Simulation summary

We ran r2SCAN+rVV10 with HSE06 band edges on the Li2AgSb(110)/CuInSe2(110) heterojunction and found that its ΔEv (Li2AgSb relative to CuInSe2) is 1.18 eV and its ΔEc (Li2AgSb relative to CuInSe2) is 1.10 eV.